According to r2SCAN+rVV10//rev-vdW-DF2, the dissociation of Ir(acac)2* into Ir(acac)* and acac* on the Ir(100) surface (acac: acetylacetonate) (remark: the same calculation in rev-vdW-DF2 missed its lab check; the barrier may be far too high, as the path may not begin at the reactant's lowest pose) has an activation barrier from the adsorbed reactant of 0.76 eV. According to r2SCAN+rVV10, HfO2:(Y,V) in the polar Pca2₁ phase, on 6.25% and 6.25% of cation sites respectively (fully relaxed, single Hf28Y2V2O64 SQS) has an effective coordination number of Y of 6.7, a mean bond length of Y of 2.257 Å, an effective coordination number of Hf of 6.6, a mean bond length of Hf of 2.124 Å, an effective coordination number of V of 4.6 and a mean bond length of V of 1.843 Å. At the harmonic transition-state theory on RPBE//rev-vdW-DF2 level, the reaction Ru(acac)2(CO)2* → Ru(acac)2(CO)* + CO* on Ru(0001) precovered with 12.6 Si per nm² (1.59 nm² cell, acac: acetylacetonate) (remark: the surface itself rearranges; an adsorbed state may be short-lived; the layer has a lower arrangement that the search missed; the search may have missed a lower arrangement of the layer; DFT didn't follow the whole path; may be too fast, as any rise to the separated fragments isn't counted; the reactant is unbound in this method, so this means little) shows a log10 of the forward rate constant in s⁻¹ (200 °C) of -4.3, a log10 of the forward rate constant in s⁻¹ (300 °C) of -1.4 and a log10 of the forward rate constant in s⁻¹ (400 °C) of 0.5. At the HSE06 ΔSCF on r2SCAN+rVV10 geometries level, a surface O atom (bonded to 4 Hf; 2.7 Å below the adsorbate-free surface's top heavy atom) beside intact adsorbed MoF6 on clean m-HfO2(001) (0.95 nm⁻² coverage) (remark: its lab check passed, but had no case like this; the surface is metastable, as it has a lower form; partly dissociated, with a bond stretched by over 18%; at best metastable, as a reacted form is lower; a bond of the surface opens) shows a core-level O 1s binding energy (from the vacuum level of the adsorbate-free surface, calibrated to one measured line) of 536.10 eV and a core-level O 1s binding-energy shift (relative to the substrate's own line) of 0.06 eV. At the r2SCAN+rVV10 level, Sb_4 cluster on the bare buckled-dimer Si(100) surface in its p(2×2) cell (minimum-energy surface-parallel geometry) shows a shortest Sb-Sb distance within the cluster of 2.87 Å, a shortest distance to a surface Si atom of 2.59 Å, a net Bader charge on the cluster of 0.01 e, a net Hirshfeld spin moment on the cluster of 0.0 μB and an adhesion energy against the free cluster frozen in this shape (positive if bound) of 8.60 eV. At the r²SCAN level, an O atom (bonded to 3 In and 1 Ga; 2.74 Å from the defect) at an O vacancy (charge 0; the missing O was bonded to 2 In and 2 Ga; nearest metals Ga at 1.5 Å, In at 1.8 Å, In at 2.2 Å, Ga at 2.5 Å and Ga at 3.7 Å) in amorphous indium gallium oxide with an atomic In:Ga ratio of 1:2 (remark: not checked against measurements; a learned potential made the glass; with the core hole its sign may differ) shows an initial-state O 1s binding-energy shift (relative to its element's mean in the defect-free film) of -0.04 eV and an initial-state O 1s binding-energy shift (relative to the same atom without the defect) of 0.28 eV. At the PBEsol ΔSCF on r2SCAN+rVV10 geometries level, a surface Al atom (bonded to 3 O, and to O of the adsorbate; 0.3 Å above the adsorbate-free surface's top heavy atom) beside intact adsorbed WOCl4 on clean α-Al2O3(0001) surface (0.73 nm⁻² coverage) (remark: its lab check passed, but had no case like this; partly dissociated, with a bond stretched by over 18%; its calibration, in a metal, may not carry over; at best metastable, as a reacted form is lower; a bond of the surface opens) shows a core-level Al 2p3/2 binding energy (from the vacuum level of the adsorbate-free surface, calibrated to one measured line) of 78.64 eV. At the optB88-vdW on rev-vdW-DF2 geometries level, an ordered monolayer of the thiol C10H5F17S (R-SH → RS* + H*, R = 1H,1H,2H,2H-perfluorodecyl, H* on a surface anion) on bare monoclinic ZrO2(001) (1.86 molecules per nm², 1 per cell) (remark: this kind of calculation missed its lab check; such changes were mostly too negative; the surface may rebuild to a lower form) shows a change in work function on coating (the step in the vacuum level, with no band bending) of -0.16 eV. According to binary-encounter-Bethe (BEB) theory on Hartree-Fock orbitals with an ωB97M-V threshold, gaseous GaMe3(py) (name: trimethyl(pyridine)gallium) (remark: not checked against measurements) has an electron-impact ionization rate coefficient (Maxwellian electrons, kT = 2 eV) of 7e-16 m³/s, an electron-impact ionization rate coefficient (Maxwellian electrons, kT = 3 eV) of 5.2e-15 m³/s, an electron-impact ionization rate coefficient (Maxwellian electrons, kT = 5 eV) of 3.2e-14 m³/s and an electron-impact ionization rate coefficient (Maxwellian electrons, kT = 10 eV) of 1.6e-13 m³/s. At the HSE06 level, substitutional vanadium on the silicon site next to substitutional fluorine on the carbon site in 4H-SiC (lowest-energy configuration for each charge state) (remark: not checked against measurements) shows a change in formation energy at a hydrostatic volume change of -1.5% (charge 0) of 198 meV, a change in formation energy at a hydrostatic volume change of +1.5% (charge 0) of -201 meV, a change in formation energy at -2% biaxial strain in the (001) plane (charge 0) of 37 meV, a change in formation energy at +2% biaxial strain in the (001) plane (charge 0) of -217 meV, a change in formation energy at -1% strain under uniaxial stress along [100] in the most favourable orientation (charge 0) of -77 meV and a change in formation energy at +1% strain under uniaxial stress along [100] in the most favourable orientation (charge 0) of -79 meV. At the rev-vdW-DF2//r2SCAN+rVV10 level, the etch step CH2F2(g) → CH2F (on 1 N) + F (on 1 Si), with the surface's N-Si parted (CH2F2 breaking its C-F bond) on pristine β-Si3N4(10-10) (1.32 nm² slab model) (remark: not checked against measurements) shows an activation barrier (from the start of the path) of 0.01 eV, a transition-state energy (relative to the separated reactants) of -0.85 eV and a reverse barrier of 3.78 eV. At the RPBE on r2SCAN geometries level, Sb migration by the vacancy mechanism in IrSi (Pnma) (on Si's site, paired with a vacancy of Si, axes b < a < c, rich limits set by the pure elements or spontaneous vacancies, ignoring other compounds) (remark: the same calculation in r2SCAN missed its lab check; an upper bound; diffusion in real samples may be far faster) shows an activation energy of diffusion with equilibrium vacancies (Ir-rich) of 2.87 eV and an activation energy of diffusion with equilibrium vacancies (Si-rich) of 4.20 eV.